Computed values

RPBE//rev-vdW-DF2 gives the ligand dissociation step Mo(cyclo[CCHCHCHCHCH])(ad) → cyclo[CCHCHCHCHCH](ad) + Mo(ad) on the Si-terminated (110) facet of Mo$_{3}$Si (remark: no saddle was found on the path; the top lies below the separated reactants or products) a peak energy of the proposed reaction pathway with respect to the adsorbed reactant of 1.07 eV.
HSE06 predicts that the H-Mg pair (H$_{\mathrm{i}}$–Mg$_{\mathrm{Si}}$) in α-quartz SiO$_{2}$ (space group No. 154) (charge 0, spin 1/2, about C1 symmetry, nucleus: Si with 4 O at 1.61 to 1.62 Å, 3.81 Å from the atom with the most spin) has a net unpaired spin inside the atomic Voronoi polyhedron of -0.001 electrons, a s contribution to the site's PAW-sphere spin magnetisation of -0.002 electrons, a p contribution to the site's PAW-sphere spin magnetisation of -0.004 electrons and a d-projected spin magnetization within the atom's PAW sphere of 0.002 electrons.
r2SCAN with a full core hole predicts that an O atom (neighbours Ga at 1.85 Å (which has 4 O), Ga at 1.89 Å (4 O), In at 2.15 Å (6 O); 2.51 Å from the defect) at an O vacancy (charge +2; the missing O was bonded to 2 Ga and 1 Zn; nearest metals Zn at 1.6 Å, Ga at 2.3 Å, Ga at 2.3 Å, Ga at 2.6 Å and Ga at 3.2 Å) in a-InGaZnO$_{4}$ (broadened by 1 eV, energy scale aligned to the experimental peak of ZnO) (remark: not checked against measurements; a learned potential made the glass) has an O K-edge absorption cross section at the 1st of 2 peaks of 1.48 Mb and an O K-edge XAS peak cross-section (peak 2 of 2) of 0.73 Mb.
harmonic transition-state theory on RPBE//rev-vdW-DF2 gives the reaction Cu(iPr-amd)* → Cu* + iPr-amd* on Al-terminated θ-CuAl2(001) (iPr-amd: N,N'-diisopropylacetamidinate) (remark: the surface itself rearranges; the saddle has no imaginary mode on a rigid slab) a log₁₀(k_−1/s⁻¹), reverse step, per site with θ = 1 for each reacting adsorbate, T = 300 °C of 6.1.
ωB97M-V//ωB97X-D3(BJ) gives the gas-phase dissociation ZrS2⁻ → ZrS⁻ + S (remark: not checked against measurements) a 0 K dissociation energy of 5.77 eV.
transition-state theory on optB88-vdW//r2SCAN+rVV10 predicts that the reaction O-H* + Hf(NMe2)4 → O-Hf(NMe2)3* + HNMe2 (Hf(NMe2)4 = tetrakis(dimethylamido)hafnium) at a full inhibitor layer of acetic acid (bound by AcOH + OH* → C2H3O2* + H2O; 3.4 per nm²), less one molecule per cell, on amorphous WO3 with 4.1 OH per nm² (a model of tungsten's native oxide) (1.46 nm² cell, gas at 10 Pa) (remark: not checked against measurements; from a constrained structure, not a true saddle; may be too low, as electrons probably enter the slab's coarsely sampled conduction band; one patch of a glass that a learned potential made; the constraint may raise the top; with estimated vibrations) has a k$_{B}$ T² d ln k/dT for the reaction from the adsorbed state at 250 °C of 0.74 eV, a log10 of the first-order rate constant for reaction of the adsorbed species, in s⁻¹, at 250 °C of 6.1, a log k$_{b}$ (base 10, backward reaction, s⁻¹) at 250 °C of 3.2 and a log10 of the reaction probability at 250 °C of -0.9.
r2SCAN predicts that a single Al vacancy at the Al-terminated C2/m-CuAl(11$\bar{1}$) surface (lowest-energy (1×1) reconstruction found, cell with β = 125°) (remark: not checked against measurements; this form of the face wouldn't be stable in equilibrium; the path runs obliquely to this direction) has a Vineyard attempt frequency across [1$\bar{1}$0] of 27 THz and a modulus of the imaginary normal-mode frequency at the saddle-point configuration, across [1$\bar{1}$0] of 2.5 THz.
DD-r2SCAN gives the vacancy-vacancy pair (V$_{\mathrm{Si}}$–V$_{\mathrm{Si}}$) in diamond cubic Si (spin-polarized, total moment 1 μB at charge state +1 and 0 μB at charge state 0) (remark: may be a broken-symmetry spin state; such barriers missed their lab check, and real ones can be far lower) a classical hole-capture energy barrier from the crossing of the configuration-coordinate curves, initial charge 0 of 0.06 eV and a Marcus activation energy for hole capture by the defect in charge state 0 of 0.02 eV.
r2SCAN with HSE06 band edges gives Bi replacing Ti (Bi$_{\mathrm{Ti}}$) in rutile TiO$_{2}$ (space group No. 136) (remark: this method missed its lab check on levels) an E$_{ZPL}$ (electron capture, initial charge 0) of 1.78 eV, a Franck-Condon shift d$_{FC}$ for capture of an electron by a center of charge 0 of 0.79 eV, an average phonon energy for electron capture in charge state 0 of 71 meV, a lower bound to the Huang-Rhys S factor for electron capture at a centre in charge state 0 of 11.2, a classical electron capture barrier ΔE$_{b}$ (initial charge 0) of 0.31 eV and a PL band width W(300 K) for electron capture by the 0 state of 0.59 eV.
r2SCAN ΔSCF on r2SCAN+rVV10 geometries gives a C atom (bonded to 3 H and N; 1.5 Å above the adsorbate-free surface's top heavy atom) of intact adsorbed Sn(NMe2)4 on Ru(0001) with one hcp-bound O atom per four top-layer Ru atoms (2×2 periodicity) (coverage = 0.99/nm2) (remark: its lab check passed, but had no case like this; at best metastable, as a reacted form is lower; a bond of the surface opens) a C 1s BE (vs. E$_{F}$, one-point calibration to experiment) of 284.67 eV.
RPBE//rev-vdW-DF2 predicts that the reaction Pt(cyclo[CH2CH2CHCHCH2CHCHCH])* → Pt* + cyclo[CH2CH2CHCHCH2CHCHCH]* on Si-terminated PtSi(011) (axes b < a < c) (remark: a much lower path may exist; no saddle, and the path may rise further) has a peak energy of the proposed reaction pathway with respect to the adsorbed reactant of 1.11 eV.
r2SCAN with semicore states predicts that an In atom (bonded to 6 O at 2.09 to 2.26 Å) in amorphous In-Ga-Zn-O (In:Ga:Zn = 4:2:3) (melt-quench model no. 1, without defects) (remark: such values missed their lab check, which had only other elements; a learned potential made the glass) has a C_Q(¹¹⁵In) of -67 MHz.
r2SCAN on HSE06 geometries gives O replacing C (O$_{\mathrm{C}}$) in 4H-SiC (4H polytype, charge +1, spin 1/2, on the hexagonal site of C, about Cs symmetry, nucleus: Si with 3 C at 1.85 Å, with the most spin) a net unpaired spin inside the atomic Voronoi polyhedron of 0.445 electrons.
r2SCAN predicts that interstitial vanadium in monoclinic HfO$_{2}$ (space group No. 14) (in the lowest-energy configuration along its migration path) (remark: a rival form or path lies close; not checked against measurements) has a V$_{rel}$ (q = +2, E$_{F}$ = VBM) of 6.8 Å3 and a relaxation volume ΔV$_{rel}$ of the +2 charge state, Fermi energy at the conduction band edge of 8.6 Å3.
PBEsol ΔSCF on r2SCAN+rVV10 geometries gives a surface Ru atom (bonded to 6 Al and 4 Ru, and to Xe of the adsorbate; level with the adsorbate-free surface's top heavy atom) beside reacted XeF2 (split into Xe (on Ru), F (on Al) and F (on Al and Ru)) on bare (110) face of RuAl (coverage = 1.00/nm2) (remark: its lab check passed, but had no case like this; other products may be lower) a Ru 3d5/2 binding energy shift relative to the substrate peak of -0.06 eV.
r2SCAN+rVV10 gives the removal of one surface atom as W(g) on H-covered W(110) at a coverage of 21.2 H atoms/nm², starting from the clean surface (cell area 0.85 nm²) (remark: not checked against measurements; an upper bound) an energy of removal at the most favourable site found, using surface ligands where any are needed of 9.08 eV.
r2SCAN+rVV10//rev-vdW-DF2 predicts that an adlayer of SiCl on Rh(211) (1.07 nm² cell) (remark: the slab's lower magnetic state isn't used) has an average formation energy per adsorbate at a coverage of 0.9 nm⁻², relative to gas-phase SiH$_{4}$, HCl and H$_{2}$ of -3.98 eV, an average formation energy per adsorbate at a coverage of 2.8 nm⁻², relative to gas-phase SiH$_{4}$, HCl and H$_{2}$ of -3.96 eV, an average formation energy per adsorbate at a coverage of 3.7 nm⁻², relative to gas-phase SiH$_{4}$, HCl and H$_{2}$ of -3.82 eV, an average formation energy per adsorbate at a coverage of 5.6 nm⁻², relative to gas-phase SiH$_{4}$, HCl and H$_{2}$ of -3.47 eV, an average formation energy per adsorbate at a coverage of 7.5 nm⁻², relative to gas-phase SiH$_{4}$, HCl and H$_{2}$ of -3.29 eV and an average formation energy per adsorbate at a coverage of 9.4 nm⁻², relative to gas-phase SiH$_{4}$, HCl and H$_{2}$ of -3.05 eV.
binary-encounter-Bethe (BEB) theory on Hartree-Fock orbitals with an ωB97M-V threshold gives gaseous MoO2EtCl (name: chloro(ethyl)dioxomolybdenum) (remark: not checked against measurements; Hartree-Fock's electronic state may differ from DFT's) a total ionisation cross section σ$_{ion}$ for 12 eV electrons of 0.129 Å², a total ionisation cross section σ$_{ion}$ for 15 eV electrons of 0.827 Å², a total ionisation cross section σ$_{ion}$ for 20 eV electrons of 3.69 Å², a total ionisation cross section σ$_{ion}$ for 30 eV electrons of 8.30 Å², a total ionisation cross section σ$_{ion}$ for 50 eV electrons of 12.5 Å² and a total ionisation cross section σ$_{ion}$ for 70 eV electrons of 13.8 Å².
r2SCAN+rVV10 predicts that the reaction Si-O + HCl → Si-Cl + H-O of one molecule with one Si-O bond in hybrid organosilica glass (SiCOH) with CH$_{2}$ substituted for one in four bridging oxygens (simulation cell Si$_{32}$C$_{16}$O$_{48}$H$_{32}$) (lowest among the bonds of this kind examined) (remark: barely checked against measurements; the glass is a bond-switching model; probably about 0.2 eV too low, to judge by coupled cluster on molecules; the attacked bond doesn't fully break) has an E$_{TS}$ (vs. free gas + empty glass) of 0.83 eV.
PBEsol gives H$_{\mathrm{i}}$ diffusion in C54 TiSi$_{2}$ (path: the lowest for long-range travel along one line) (remark: not checked against measurements) a migration barrier of 0.44 eV.
r2SCAN gives a Zn atom (neighbours O at 1.92, 1.96, 2.00 and 2.16 Å; nearest metal Ga at 2.84 Å) in a-GaZnO (Ga:Zn = 1:1) (melt-quench model no. 1, without defects) (remark: not checked against measurements; a learned potential made the glass) a Zn 1s BE shift (initial state only) vs. mean Zn BE of the defect-free film of 0.29 eV.
LDA gives polar orthorhombic (Pca21) HfO2 with Sb on 18.8% of the cation sites and compensating vacancies on 4.69% of the O sites (stress-free, one quasi-random Hf26Sb6O61 cell, lowest unconstrained path found for polarization reversal in 32 formula units) (remark: not checked against measurements) a polarization reversal barrier of 41.7 meV per formula unit.
r2SCAN gives an O atom (bonded to 1 In, 1 Ga and 1 Zn; 3.03 Å from the defect) at interstitial H (charge -1; as H on metal; nearest metals In at 1.7 Å, In at 2.0 Å, Ga at 2.6 Å, Ga at 2.7 Å and Ga at 3.5 Å) in amorphous In-Ga-Zn-O (In:Ga:Zn = 3:2:1) (remark: such values missed their lab check; a learned potential made the glass; usually not the lowest form at this charge) a NQCC C_Q for ¹⁷O of -3.67 MHz and a η$_{Q}$ of 0.55.
PBE0-D3(BJ) predicts that the gas-phase reaction [CdI2]2 → 2 CdI2 (remark: not checked against measurements) has a reaction enthalpy for dissociation at 298 K of 84.6 kJ mol⁻¹ and a reaction entropy at a temperature of 298 K and a pressure of 1 bar of 134 J/(mol K).
TASK on r2SCAN geometries predicts that Lu-doped In$_{2}$O$_{3}$ (Ia-3, 6.25% of In sites substituted, 1.9×10²¹ cm⁻³) (periodically repeated neutral dopants, site with 6 O neighbors and point symmetry 2, r2SCAN lattice constants of the pristine host, no SOC) (remark: not checked against measurements; another form is close in energy, and other methods may prefer it) has a computed gap between occupied and unoccupied bands of the doped supercell at the sampled k-points of 2.841 eV.
LDA gives boron-doped TiO$_{2}$ anatase with interstitial hydrogen (1 B in place of Ti and 1 H_int in 8 formula units) (stress-free P1 structure, lowest-energy arrangement identified, parent anatase axes, a ≤ b) (remark: the same calculation in r2SCAN+rVV10 missed its lab check; the cell is polar, so this may be a frozen ferroelectric's response) an ω$_{soft}$ (E ∥ a) of 151 1/cm, an ω$_{soft}$ (E ∥ b) of 130 1/cm, a soft-mode wavenumber along c of 370 1/cm, a soft-mode fraction of the ionic dielectric constant along a of 0.10, a fraction of the b-axis ionic permittivity due to the soft mode of 0.13 and a soft-mode fraction of the ionic dielectric constant along c of 0.13.
r2SCAN gives ZnO (P63mc) at a doping level of 2.6×10²¹ cm⁻³ (6.25% substitution of Zn by Hf) (periodic dopants in the neutral charge state, lattice vectors of the r2SCAN-relaxed undoped host, spin-orbit effects omitted) (remark: not checked against measurements) a rigid-band Fermi level above the CBM of the pristine host at the same electron density of 2.400 eV and a DOS(E$_{F}$) of the pristine host under equivalent rigid-band electron doping of 5.1e+21 per eV per cm³.
PBE0-D3(BJ)//ωB97X-D3(BJ) gives the gas-phase dissociative electron attachment e⁻ + Ta(O)Me3 → Ta(O)Me2 + CH3⁻ (remark: not checked against measurements) a 0 K thermochemical limit for the reaction of 3.50 eV.
CCSD(T)//ωB97X-D3(BJ) predicts that the electron-induced heterolytic cleavage PHCl → PH⁺ + Cl⁻ in the gas phase (remark: not checked against measurements) has a 0 K thermochemical limit for the reaction of 9.83 eV.
HSE06 gives the vacancy-S pair (V$_{\mathrm{N}}$–S$_{\mathrm{N}}$) in α-GaN (in the lowest-energy configuration along its migration path) (remark: the pair may not be bound; a rival form or path lies close; not checked against measurements) an algebraically smallest eigenvalue of P$_{ij}$, the elastic dipole tensor, in the +2 charge state with E$_{F}$ at the valence-band edge (positive if the crystal expands) of 13.2 eV, an intermediate principal value of the elastic dipole tensor (positive = expansive) for charge state +2, Fermi level at the VBM of 15.4 eV and a most positive principal value of the elastic dipole tensor for charge state +2, Fermi level pinned at the VBM (positive for an expansive defect) of 18.3 eV.
HSE06 ΔSCF on r2SCAN geometries gives an O atom (neighbours Ga at 1.84 Å (which has 4 O), Ga at 1.88 Å (5 O), In at 2.24 Å (5 O); 3.86 Å from the defect) at an O vacancy (charge +2; the missing O was bonded to 2 In and 1 Ga; nearest metals In at 2.1 Å, In at 2.7 Å, Ga at 3.0 Å, Ga at 3.1 Å and Ga at 3.2 Å) in a-InGaO (In:Ga = 1:1) (remark: not checked against measurements; a learned potential made the glass; includes a lasting rearrangement of the glass; without the cell's charged background, about 0.2 eV higher per unit of positive charge) an O 1s XPS binding energy shift vs. the mean over O atoms in the defect-free film of -0.02 eV.
ωB97M-V/C-PCM//B3LYP-D4 with no outer waters gives TaO(OH)$_{3}$(H$_{2}$O)$_{2}$ + C$_{2}$H$_{5}$NO$_{2}$ = Ta(C$_{2}$H$_{4}$NO$_{2}$)(OH)$_{4}$ + 2 H$_{2}$O (aqueous) (ligand, in any protonation state: acetohydroxamate) (remark: not checked against measurements, and ωB97M-V/SMD's mean absolute error on binding constants is 8.1 log units) a log_10 K (25 °C) of 11.7.